DFT results

[r2SCAN meta-GGA] Ge, As interstitial defect (As_i), in the lowest form on its migration path (remark: a rival form or path lies close; this method missed its lab check): lowest principal value of the force dipole tensor at defect charge q = 0 (positive when it dilates the crystal) = 7.9 eV, middle principal value of the elastic dipole tensor P_ij at q = 0 (positive = expands the crystal) = 10.8 eV, elastic dipole tensor, max. principal value (q = 0, > 0 for expansion) = 21.0 eV
[RPBE on rescaled r2SCAN geometries] TiSi2 in Fddd, self-supporting film (orientation (001), thickness 1.07 nm), with a the shortest axis and c the longest, 5 atomic layers, with 5.1 H atoms/nm² adsorbed in an ordered layer on the top face, 300 K, current along [100] (remark: not checked against measurements): G_ball/W = 5.80 G₀/nm, ballistic conductance normalised to cross-sectional area = 0.417 ×10¹⁵ S/m², per-area ballistic conductance ratio (G/A)/(G/A)_bulk = 0.631, conductivity normalised by its bulk value at the same constant τ = 0.399
[transition-state theory on rev-vdW-DF2//r2SCAN+rVV10 (no better than guessing on published processes)] bare (001)-oriented C54 TiSi2 compared to amorphous SiO2 having 4.1 OH sites per square nanometer, initial uptake of tetraisopropoxohafnium with no inhibitor, precursor at 10 Pa (remark: this method missed its lab check on sticking probabilities; first steps on ideal surfaces, not a film's selectivity; one patch of a glass that a learned potential made; the slab has a lower form; this approach missed its lab check on selectivity; uptake on TiSi2(001) may be too high): decades of uptake selectivity, TiSi2(001) over SiO2, at 150 °C = 0.0, decades of uptake selectivity, TiSi2(001) over SiO2, at 250 °C = 0.0, decades of uptake selectivity, TiSi2(001) over SiO2, at 350 °C = 0.2
[ωB97X-D3(BJ)] gaseous GeHBr3⁻, doublet, anion of: tribromogermane: lowest Hirshfeld spin population on a single Br atom = 0.10, max. Hirshfeld spin on any one Br atom = 0.22
[r2SCAN+rVV10] Al2O3 in the amorphous state, one Kr atom, at one cell's bottleneck, in a ring of 5 Al and 5 O atoms, centred 1.26 Å from the nearest atom of the undisturbed glass, closest contact Kr to O 2.41 Å (remark: a learned potential made the glass; bonds of the glass change): hopping distance for the barrier crossing = 6.3 Å, net displacement of the most displaced host atom in the barrier-crossing event = 0.6 Å, single-jump E_a from the less stable side (coarser settings) = 2.26 eV, barrier height of that single hop above the lower of its two minima, at coarser numerical settings = 3.53 eV
[PBE0-D3(BJ)] gas-phase reaction Y(tBu)3 → YH(tBu)2 + Me2C=CH2 (remark: not checked against measurements): enthalpy of reaction at 298 K = 101.6 kJ mol⁻¹, molar reaction entropy Δ_rS_m at 298 K and 1 bar = 192 J/(mol K)
[PBEsol on rescaled r2SCAN geometries (VASP)] GaP in F-43m, Si_Ga at the (110) APB, after sliding sideways from the ideal structure, charge +1, relative to its site in the bulk (remark: not checked against measurements; the reference site may not be converged): E_seg (0.9 Å from the fault midplane, coordinated by 3 P + 1 Ga) = -0.087 eV, E_site at d = 2.9 Å from the fault center (next to 4 P) = 0.117 eV
[HSE06-D3(BJ)//r2SCAN+rVV10] clean Si(001)-(2×1) under −1.5% biaxial strain, reaction In (second layer) + Si (top layer) → In (top layer) + Si (second layer) (direct exchange between the top two layers; the two bonded atoms swap places directly, with no adatom or vacancy to help), 2.29 nm² cell (remark: not checked against measurements; its electronic state is in doubt; the surface rearranged as it relaxed): activation barrier = 0.95 eV, reverse barrier = 1.64 eV
[r2SCAN+rVV10] TiO2 in the amorphous state, one Ne atom, at one cell's bottleneck, in a ring of 5 Ti and 5 O atoms, centred 1.79 Å from the nearest atom of the undisturbed glass, closest contact Ne to O 2.18 Å (remark: not checked against measurements; a learned potential made the glass): E_TS − E_gas for permeation (TS: highest point of the easiest path through the glass, gas: free-gas reference state) = 1.93 eV, energy barrier for diffusion along the easiest path through the glass (highest point minus lowest-energy site) = 1.71 eV, ZPVE contribution to the permeation energy barrier = 0.04 eV
[ωB97M-V//ωB97X-D3(BJ)] reactant complex of the gas-phase reaction Hf(MeCp)2(CH3)2 + HOSiH2OSiH2OH → Hf(OSiH2OSiH2OH)(MeCp)2(CH3) + CH4, singlet; second reactant: a molecular model of a pair of neighbouring silanols; surface modeled: silica (remark: not checked against measurements): enthalpy change from the free reactants at 298 K = -30.4 kJ mol⁻¹
[optB88-vdW//rev-vdW-DF2] MoO2(CH3)Br* + H* → MoO2Br* + CH4* step on the (321) surface of Mo (remark: the same calculation in rev-vdW-DF2 missed its lab check; only an estimate, as no saddle converged): activation energy relative to the separately adsorbed reactants = 1.44 eV
[r2SCAN ΔSCF on r2SCAN+rVV10 geometries] Ru(0001)-(2×2) with 0.25 ML of O in hcp sites, surface Ru atom (bonded to O and 9 Ru, and to Si of the adsorbate; 1.2 Å below the adsorbate-free surface's top heavy atom; one of 2 alike) beside reacted Si2Cl6 (split into Cl4Si2 (on O and Ru) and 2 × Cl (on Ru)), coverage 0.99 per nm² (remark: its lab check passed, but had no case like this; other products may be lower): Ru 3d5/2 core-level binding energy relative to E_F (calibrated against one experimental peak) = 279.74 eV, Ru 3d5/2 binding energy shift relative to the substrate peak = -0.26 eV, Ru 3d5/2 core-level shift excluding final-state screening, relative to the same line of the substrate = -0.22 eV, final-state contribution to the Ru 3d5/2 core-level shift relative to the substrate peak = -0.04 eV
[DFT (PBEsol)] Si(111) with 100% of its topmost atoms present as Si–H (one H each), band of the Si-H stretch of SiH bonded to three Si (5 modes per cell) at the reacting site before the step Si-H* + SiMe3(NMe2) → Si-SiMe3* + HNMe2, 1.2 nm² cell: intensity-weighted band center in the harmonic approximation = 2090 cm^-1
[HSE06 on r2SCAN geometries] amorphous phase of In-Ga-Zn-O with 3:1:2 cation stoichiometry, O atom (bonded to 2 In, 1 Ga and 1 Zn; 2.68 Å from the defect) at interstitial H (charge -1; as H on metal; nearest metals Zn at 1.8 Å, In at 1.9 Å, Zn at 2.5 Å, In at 2.7 Å and Ga at 3.3 Å) (remark: such values missed their lab check; a learned potential made the glass; usually not the lowest form at this charge; includes a lasting rearrangement of the glass): oxygen-17 quadrupolar coupling C_Q = -2.96 MHz
[r2SCAN+rVV10] bare Si(001)-2×1 surface, reaction SiH2Cl2(g) → SiHCl2* + H* (dissociative adsorption) at neighbouring atoms of two dimers in one row (bare Ge and bare Ge), 2.36 nm² cell: TS distance between the Si and Ge atoms that become bonded = 2.69 Å, TS distance between the H and Ge atoms that become bonded = 1.87 Å, TS bond length of the Si–H bond that is cleaved = 1.65 Å, lower-bound estimate of the transition structure's imaginary frequency = 105 cm^-1
[HSE06 hybrid DFT] 4H-SiC, Si on the C site (Si_C), 4H polytype, charge +1, spin 1/2, on the quasi-cubic site of C, about C1 symmetry, nucleus: Si with 3 C at 1.87 to 1.88 Å and 1 Si at 2.16 Å, 2.16 Å from the atom with the most spin (remark: the isotropic part lacks core polarization): isotropic HFCC of ²⁹Si = 10.6 MHz, anisotropic ²⁹Si hyperfine constant b (A∥ = a + 2b) = 0.52 MHz
[RPBE//r2SCAN+rVV10] TiN(111), with a full layer of O in the places of the next N, and H on one O in three, carrying the product of O-H* + RuO4 → O* and (RuO4·H)*, reaction RuO3(OH)* + H2 → RuHO2(OH)2*, 0.93 nm² cell (remark: not checked against measurements; the reference surface relaxed to a lower form): ΔE‡ relative to the separated reactants = 0.38 eV, energy of the adsorbed products relative to the separated reactants = -0.86 eV
[transition-state theory with Eckart tunneling on PW6B95-D3(BJ)//ωB97X-D3(BJ)] vapor-phase ligand metathesis of SiF4 with BH3 giving SiHF3 and BH2F (remark: not checked against measurements): log₁₀[k_∞(100 °C)/(cm³ molec⁻¹ s⁻¹)] = -20.0, log₁₀[k_∞(200 °C)/(cm³ molec⁻¹ s⁻¹)] = -18.4, log₁₀[k_∞(300 °C)/(cm³ molec⁻¹ s⁻¹)] = -17.4, log₁₀[k_∞(400 °C)/(cm³ molec⁻¹ s⁻¹)] = -16.7
[PBEsol on HSE06 geometries] β-Ga2O3 in C2/m, O-O pair (O_i–O_i), charge +1, spin 1/2, about C1 symmetry, nucleus: Ga with 6 O at 1.92 to 2.08 Å, 2.94 Å from the atom with the most spin (remark: this charge is never the stable one; the isotropic part lacks core polarization): Fermi contact term for ⁶⁹Ga = -20.9 MHz, b(⁶⁹Ga) (axial hf term, A∥ = a + 2b) = 0.02 MHz
[ωB97M-V//ωB97X-D3(BJ)] the gas-phase dissociative ionization e⁻ + RuBr2 → RuBr + Br⁺ + 2 e⁻ (remark: not checked against measurements; includes a large, rough spin-orbit shift): 0 K thermochemical limit for the reaction = 14.80 eV
[ωB97M-V//r2SCAN+rVV10] NH2/NH-terminated amorphous Si3N4 (4.3 NH2/nm², 4.3 NH/nm²), reaction N-H* + Mo(NtBu)2(NMe2)2 → N-Mo(NtBu)(NHtBu)(NMe2)2* (Mo(NtBu)2(NMe2)2 = bis(tert-butylimido)bis(dimethylamido)molybdenum), 2.33 nm² cell (remark: r2SCAN+rVV10 missed its lab check on barriers; a lower path may exist; its edge-sharing tetrahedra may be unusually reactive; one patch of a glass that a learned potential made; the slab has a lower form): E_TS − E_IS, with the adsorbed state as initial state (IS) = 1.69 eV, ΔE‡ relative to the separated reactants = 0.48 eV
[harmonic transition-state theory on r2SCAN+rVV10//rev-vdW-DF2] surface reaction Rh(cyclo[CCHCHCHCH])(CH2CHCHCH2)_ads → Rh(CH2CHCHCH2)_ads + cyclo[CCHCHCHCH]_ads on Rh(111) (remark: the same calculation in rev-vdW-DF2 missed its lab check on barriers; the slab's lower magnetic state isn't used): log10 of the forward rate constant in s⁻¹ at 200 °C = 2.8, log10 of the forward rate constant in s⁻¹ at 300 °C = 4.5, log10 of the forward rate constant in s⁻¹ at 400 °C = 5.7, log10(k_rev/s⁻¹) at 300 °C, per site at unit coverages = 12.5
[r2SCAN with spin–orbit coupling] α-Ca (remark: not checked against measurements): ballistic conductance per unit area across the (001) plane = 0.618 ×10¹⁵ S/m², ballistic conductance per unit area across the (110) plane = 0.582 ×10¹⁵ S/m², ballistic conductance per unit area across the (111) plane = 0.576 ×10¹⁵ S/m², ⟨G/A⟩ in the ballistic limit, averaged over all plane normals = 0.590 ×10¹⁵ S/m²
[RPBE on rescaled PBEsol geometries] Co in P63/mmc (remark: not checked against measurements): bulk ballistic conductance per unit area along [1-210] at room temperature = 1.07 ×10¹⁵ S/m²